With DFT-r2SCAN, we obtain for Fr2K(CO3)2 (space group C2/m) a maximum ρλ over the transport axes of 179 ×10⁻¹⁶ Ω m² and a spin polarization P of the electric current of -100 %. With DFT-r2SCAN, we obtain for Rb2TiHF7 (space group P2_1/m) a closest H–F contact distance of 0.96 Å, a closest Ti–F contact distance of 1.86 Å and a closest Rb–F contact distance of 2.85 Å. With GW (G₀W₀@r2SCAN), we obtain for PbSe (space group Cmcm) a computed band gap of 1.47 eV. As measured, PbSe (phase not stated) has a band gap of 0.26 eV (300 K, thermal band gap). Calculations on Mg5Ag4 (space group I4/mmm) with DFT-r2SCAN yield a CIE 1976 lightness of 87, an a* coordinate in CIELAB color space of 0.00, a b* coordinate in CIELAB colour space of -6 and a CIE 1976 a,b chroma of 6. With DFT-r2SCAN, we obtain for Sr2LaAg (space group P4mm) a closest La–Ag contact distance of 3.26 Å, a closest Sr–Ag contact distance of 3.44 Å and a closest Sr–Sr contact distance of 3.94 Å. Calculations on Y3Nb2Al9 (space group Immm) with DFT-r2SCAN yield an EFG Vzz (Nb) of 9.26 ×10²¹ V/m², an EFG asymmetry (Nb) of 0.55, a magnitude of the Nb quadrupole coupling constant of 71.7 MHz and a highest zero-field quadrupole resonance frequency of the Nb nuclei of 11.6 MHz. With DFT-HSE06, we obtain for BaIr2GaP (space group I4mm) a computed band gap of 0.00 eV. With DFT-r2SCAN, we obtain for Na2ZnAsH (space group P21/m) a ⟨V_Bader⟩(Na) of 10.1 Å^3, a ⟨V_Bader⟩(Zn) of 15.9 Å^3, a ⟨V_Bader⟩(As) of 38.6 Å^3 and a ⟨V_Bader⟩(H) of 15.6 Å^3. With DFT-r2SCAN, we obtain for La2Rh3Sn5 (space group Ibam) a compression modulus of 103 GPa. Calculations on LaNi2GeP (space group I4mm) with DFT-r2SCAN yield an elastic modulus c11 of 233 GPa, an elastic modulus c12 of 67.5 GPa, an elastic modulus c13 of 82.9 GPa, an elastic modulus c33 of 145 GPa, an elastic modulus c44 of 80.6 GPa and an elastic modulus c66 of 56.7 GPa. With DFT-r2SCAN, we obtain for Sr2MgNi2 (space group Immm) a σ_abs/V for a small spherical nanoparticle in water at λ = 400–700 nm of 20 μm²/μm³ and a σ_abs/V for a small spherical nanoparticle in water at λ = 700–1350 nm of 7.0 μm²/μm³. Calculations on AgGa5Se8 (space group C2) with DFT-r2SCAN yield an E_form of -0.65 eV atom⁻¹. Calculations on Cs2Zr(BO3)2 (space group R-3m) with r2SCAN+rVV10 yield a mn* parallel to the (001) plane of 0.84 m_e and a conduction-band effective mass along c of 2.0 m_e. Calculations on FePd3Pt2 (space group Cmmm) with DFT-r2SCAN yield an interband ε2 at 0.5 eV of 93, an interband ε2 at 0.75 eV of 67, an interband ε2 at 1 eV of 57, an interband ε2 at 1.25 eV of 51, an interband ε2 at 1.5 eV of 41 and an interband ε2 at 2 eV of 26. Calculations on Ta6ReTc (space group I4/mmm) with DFT-r2SCAN yield a CIE 1976 lightness of 77, an a* coordinate in CIELAB color space of 5, a b* coordinate in CIELAB colour space of 2 and a CIE 1976 a,b chroma of 5. With r2SCAN+U, we obtain for RbVO(PO4) (space group P2_12_12_1) an energy above hull (E_hull) of 22 meV atom⁻¹ and a ρ of 3.26 g/cm^3. Calculations on RuPtP (space group F-43m) with DFT-r2SCAN yield an E_form of -0.54 eV atom⁻¹. Calculations on TiTaMn (space group I4mm) with DFT-r2SCAN yield an elastic shear modulus of 80.9 GPa, an E of 212 GPa, a negative ratio of transverse to axial strain of 0.31, a ρ of 10.6 g/cm^3, a bulk modulus (K) of 189 GPa and a universal elastic anisotropy index of 0.80. Calculations on CaPd3Pt2 (space group P6/mmm) with DFT-r2SCAN yield a cell volume per atom of 18.0 Å^3/atom. Calculations on FeRuIrAl (space group F-43m) with DFT-r2SCAN yield an interband ε2 at 0.5 eV of 26, an interband ε2 at 0.75 eV of 13, an interband ε2 at 1 eV of 16, an interband ε2 at 1.25 eV of 12, an interband ε2 at 1.5 eV of 11 and an interband ε2 at 2 eV of 28. With r2SCAN+U, we obtain for SrMo(PO4)2 (space group P-1) a total magnetic moment per atom of 0.00 μB/atom. With DFT-r2SCAN, we obtain for La6CO5 (space group C2/m) a Drude plasma energy ħΩ_p of 4.88 eV, a Fermi velocity vF (rms) of 6.85 ×10⁵ m/s, a bulk resistivity × electron mean free path of 14.8 ×10⁻¹⁶ Ω m², a lowest Drude plasma frequency of 4.69 eV, a ħω_p (max) of 5.04 eV and an electrical resistivity times electron mean free path (ρ·λ) for transport along the best axis of 13.9 ×10⁻¹⁶ Ω m². Calculations on Sr2InTeO6 (space group P2_1/c) with DFT-r2SCAN yield an interband ε2 at 0.5 eV of 0.00, an interband ε2 at 0.75 eV of 0.00, an interband ε2 at 1 eV of 0.00, an interband ε2 at 1.25 eV of 0.00, an interband ε2 at 1.5 eV of 0.07 and an interband ε2 at 2 eV of 1.8. With DFT-r2SCAN, we obtain for Ag2C2O5 (space group P1) a closest C–O contact distance of 1.23 Å and a closest Ag–O contact distance of 2.34 Å. With DFT-HSE06, we obtain for CeHfGe2O8 (space group I-4m2) a computed band gap of 3.81 eV. With r2SCAN+rVV10, we obtain for Ca2AsAt (space group R-3m) an average Bader charge of Ca of 1.44 e, an average Bader charge of As of -2.04 e and an average Bader charge of At of -0.84 e. Calculations on LaRuSn3 (space group Pm-3n) with DFT-r2SCAN yield an electron occupation of the 5s subshell per tin atom of 1.4, a tin 5s band centre (filled states only, Fermi level at zero) of -7.53 eV, an electron occupation of the 5p subshell per tin atom of 2.5 and a tin 5p band centre (filled states only, Fermi level at zero) of -2.94 eV. Calculations on DyCuGe (space group P6_3mc) with DFT-r2SCAN yield a cell volume per atom of 18.7 Å^3/atom. With r2SCAN+rVV10, we obtain for CrPTeS3 (space group C2/m) a Weiss temperature of 21 K. With DFT-r2SCAN, we obtain for Ca3ZrTa3N8 (space group R-3m) a maximum ρλ over the transport axes of 32.4 ×10⁻¹⁶ Ω m². Calculations on CrRh (space group Pmma) with DFT-r2SCAN yield an unscreened free-carrier plasma energy ħω_p of 4.09 eV, a lowest bulk plasmon energy of 10.04 eV, a plasmonic figure of merit −ε′/ε″ at 633 nm of 0.24, a total solar absorptance of an opaque surface of 33 %, a daylight transmission at 10 nm thickness of 16 % and a mean ε2 over 800–2500 nm (interband only, no Drude term) of 67. Calculations on La3In2Ga2 (space group C2/m) with DFT-r2SCAN yield an EFG Vzz (In) of -7.71 ×10²¹ V/m², an EFG asymmetry (In) of 0.59, a magnitude of the In quadrupole coupling constant of 144 MHz, a highest zero-field quadrupole resonance frequency of the In nuclei of 23.3 MHz, an EFG Vzz (Ga) of -2.60 ×10²¹ V/m² and an EFG asymmetry (Ga) of 0.84.